Simulation summary

compound, system, theory, remark, result
a-SiO2 with a surface OH coverage of 4.1 per nm², "tetrakis(dimethylamido)hafnium adsorbed on a full inhibitor layer of methanesulfonic acid (bound by MeSO3H + OH* → CH3SO3* + H2O; 3.4 per nm²), lateral cell area 1.45 nm², under 10 Pa of gas", transition-state theory on r2SCAN+rVV10, "not checked against measurements; one patch of a glass that a learned potential made; the adsorbed precursor has a lower state, perhaps behind a barrier; the slab has a lower form; with estimated vibrations", "log10(θ) at adsorption-desorption equilibrium for the intact molecule, 250 °C, reactions ignored -10.3"
"NH2/NH-terminated amorphous Si3N4 (4.3 NH2/nm², 4.3 NH/nm²)", "bis(diethylamino)silane adsorbed, lateral cell area 2.33 nm², under 10 Pa of gas", transition-state theory on rev-vdW-DF2//r2SCAN+rVV10, not checked against measurements; one patch of a glass that a learned potential made; the slab has a lower form, "log10(θ) at adsorption-desorption equilibrium for the intact molecule, 250 °C, reactions ignored -7.9"
a-HfO2 with a surface OH coverage of 6.7 per nm², "tetrakis(ethylmethylamido)hafnium adsorbed on a full inhibitor layer of (dimethylamino)trimethylsilane (bound by SiMe3(NMe2) + H* → SiC3H9* + C2H7N; 2.5 per nm²), lateral cell area 1.19 nm², under 10 Pa of gas", transition-state theory on optB88-vdW//r2SCAN+rVV10, not checked against measurements; one patch of a glass that a learned potential made; with estimated vibrations, "log10(θ) at adsorption-desorption equilibrium for the intact molecule, 250 °C, reactions ignored -4.9"
Ru(0001) (clean surface), "HfCl4 adsorbed on a full inhibitor layer of butylamine (bound by BuNH2 → C4H10N* + ½ H2; 2.5 per nm²), lateral cell area 1.57 nm², under 10 Pa of gas", transition-state theory on rev-vdW-DF2//r2SCAN+rVV10, not checked against measurements; with estimated vibrations, "log10(θ) at adsorption-desorption equilibrium for the intact molecule, 250 °C, reactions ignored -6.2"
Mo(110) (clean surface), "ethanol adsorbed, lateral cell area 1.12 nm², under 10 Pa of gas", transition-state theory on r2SCAN+rVV10, -, "log10(θ) at adsorption-desorption equilibrium for the intact molecule, 250 °C, reactions ignored -2.6"
TiN(100) (clean surface), "bis(ethylcyclopentadienyl)ruthenium adsorbed on a full inhibitor layer of benzotriazole (bound by benzotriazole → C6H4N3* + ½ H2; 5.0 per nm²), less one molecule per cell,, lateral cell area 1.78 nm², under 10 Pa of gas", transition-state theory on rev-vdW-DF2//r2SCAN+rVV10, not checked against measurements; with estimated vibrations, "log10(θ) at adsorption-desorption equilibrium for the intact molecule, 250 °C, reactions ignored -9.6"
Cu(111) (clean surface), "tetrakis(ethylmethylamido)hafnium adsorbed on a full inhibitor layer of butylphosphonic acid (bound by BuPO3H2 → PC4H10O3* + ½ H2; 5.4 per nm²), less one molecule per cell,, lateral cell area 1.48 nm², under 10 Pa of gas", transition-state theory on r2SCAN+rVV10, not checked against measurements; the reference layer relaxed to a lower form; with estimated vibrations, "log10(θ) at adsorption-desorption equilibrium for the intact molecule, 250 °C, reactions ignored -11.4"
a-Al2O3 with a surface OH coverage of 7.2 per nm², "MoOCl4 adsorbed on a full inhibitor layer of (dimethylamino)trimethylsilane (bound by SiMe3(NMe2) + H* → SiC3H9* + C2H7N; 2.7 per nm²), lateral cell area 1.11 nm², under 10 Pa of gas", transition-state theory on r2SCAN+rVV10, not checked against measurements; one patch of a glass that a learned potential made; the slab has a lower form; with estimated vibrations, "log10(θ) at adsorption-desorption equilibrium for the intact molecule, 400 °C, reactions ignored -8.2"
W(110) (clean surface), "Si2Cl6 adsorbed, lateral cell area 1.13 nm², under 10 Pa of gas", transition-state theory on optB88-vdW//r2SCAN+rVV10, "not checked against measurements; a lower, reacted state exists", "log10(θ) at adsorption-desorption equilibrium for the intact molecule, 250 °C, reactions ignored -7.3"